Computed values

## GaInZnZr (space group Pmmm)
r2SCAN meta-GGA results
shear modulus: 61.6 GPa
tensile modulus: 154 GPa
Poisson's ratio: 0.25
density: 7.75 g/cm^3
hydrostatic bulk modulus: 101 GPa
universal anisotropic index: 0.01

## Pd6BBi2 (space group Fm-3m)
r2SCAN meta-GGA results
V/N: 16.6 Å³/atom

## Sr2PdGa3Sn4 (space group P-4m2)
r2SCAN meta-GGA results
spectral position of the reflectivity minimum: 510 nm
reflectance R(λ_dip): 56 %

## Cr3GaCN (space group P-3m1)
r2SCAN meta-GGA results
resistivity–mean free path product along the worst axis: 125 ×10⁻¹⁶ Ω m²

## Sn4RuMn (space group I422)
r2SCAN meta-GGA results
Mn–Ru nearest-neighbor distance: 2.72 angstrom
Ru–Sn nearest-neighbor distance: 2.84 angstrom

## Tl2B12H12 (space group Fm-3)
r2SCAN meta-GGA results
ηQ(H): 0.04
magnitude of the H quadrupole coupling constant: 0.135 MHz
highest zero-field quadrupole resonance frequency of the H nuclei: 0.102 MHz

## RbCaIBr2 (space group P4mm)
r²SCAN+rVV10 results
Ca–Br nearest-neighbor distance: 2.82 angstrom
Ca–I nearest-neighbor distance: 3.07 angstrom
Rb–Br nearest-neighbor distance: 3.66 angstrom

## GdRhSi (space group Pnma), 155Gd Mössbauer spectrum
r2SCAN meta-GGA results
gadolinium isomer shift δIS (rel. to source in SmPd3 matrix): 0.34 mm/s

## MnRb2Po2S6 (space group P63/mcm)
r²SCAN+rVV10 results
Js: 0.19 T

## In4CoY (space group Pmma)
r2SCAN meta-GGA results
per-atom electron population of the occupied Y(4d) states: 2.1
centre of gravity of the occupied Y 4d states with respect to the Fermi energy: -2.46 eV
per-atom electron population of the occupied Co(3d) states: 8.0
centre of gravity of the occupied Co 3d states with respect to the Fermi energy: -1.84 eV
per-atom electron population of the occupied In(5s) states: 1.1
centre of gravity of the occupied In 5s states with respect to the Fermi energy: -6.20 eV

## C18H24N2O4 (space group P-1)
r²SCAN+rVV10 results
electron effective mass me* (3° off the b-axis): 2.1 m_e
electron eff. mass (9° off the (100) normal): 3.9 m_e
electron effective mass at 5° from the normal to the ab plane: 25 m_e

## C15H10N4 (space group P-1)
r²SCAN+rVV10 shifted to the HSE06 gap results
refractive index at 589 nm at 21° to the c axis: 0.06
refractive index for 589 nm light polarised at an angle of 15° to the b-axis: 1.40
real part of the refractive index at 589 nm with the electric field 23° off the a axis: 1.99